Computed values

| crystal | space group | case | theory | result |
|---|---|---|---|---|
| TaTe2 | - | free-standing 2D crystal | HSE06 | calculated energy gap between occupied and unoccupied states 0.000 eV |
| PtTe | R-3m, No. 166 | - | r2SCAN+D3(BJ) | electronic density of states near the Fermi level (within about 0.4 eV) 0.431 states/eV per atom |
| TaRh7 | Fm-3m, No. 225 | Ru_Rh (next to 12 Rh), 1 in 28 | PET-OMat-S (machine-learned potential) | substitutional energy -0.01 eV |
| Mg2TiAu3 | P4/mmm, No. 123 | - | MACE-MPA-0 (machine-learned potential) | compression modulus 87 GPa |